First-principles data

We ran r2SCAN on HSE06 geometries on a Hf-on-Al substitution paired with a N vacancy defect in AlN (charge +1, spin 1/2, about Cs symmetry, nucleus: N with 4 Al at 1.87 to 1.90 Å, 3.61 Å from the atom with the most spin, mean of 2 alike) and found that its e²Qq/h (¹⁴N) is -0.13 MHz and its spin density integrated over the atom's Voronoi cell is 0.062 electrons.